We ran r2SCAN on an In atom (bonded to 6 O; 3.77 Å from the defect) at interstitial H (charge -1; as a hydroxyl; nearest metals In at 2.5 Å, Zn at 2.5 Å, In at 2.8 Å, Ga at 2.9 Å and In at 3.0 Å) in InGaZnO$_4$ (amorphous, low density, 4.75 g/cm³) (remark: such values missed their lab check, which had only other elements; a learned potential made the glass; metals trap two of the electrons, and in HSE06 such forms are almost never as stable as charge +1; the sign means little, as η is near 1) and found that its ¹¹⁵In quadrupole coupling C_Q (eQV_zz/h) is 223 MHz and its electric-field-gradient (EFG) asymmetry η is 0.93.
We ran r2SCAN on an In atom (with a share of the trapped electrons; neighbours O at 2.10, 2.14 and 2.14 Å; nearest metal Zn at 2.54 Å; 4.03 Å from the defect) at interstitial H (charge -1; as a hydroxyl; nearest metals Zn at 2.4 Å, In at 2.5 Å, Zn at 2.7 Å, Zn at 2.7 Å and In at 2.9 Å) in amorphous indium gallium zinc oxide with an atomic ratio of In:Ga:Zn = 2:1:2 (remark: such values missed their lab check, which had only other elements; a learned potential made the glass; metals trap two of the electrons, and in HSE06 such forms are almost never as stable as charge +1; includes a lasting rearrangement of the glass) and found that its ¹¹⁵In quadrupole coupling C_Q (eQV_zz/h) is -280 MHz and its electric-field-gradient (EFG) asymmetry η is 0.50.
When an In atom (bonded to 6 O at 2.10 to 2.59 Å) in amorphous form of In$_2$O$_3$ (defect-free, melt-quenched sample 3) is calculated with r2SCAN (remark: such values missed their lab check, which had only other elements; a learned potential made the glass), the ¹¹⁵In quadrupole coupling C_Q (eQV_zz/h) is -259 MHz and the electric-field-gradient (EFG) asymmetry η is 0.67.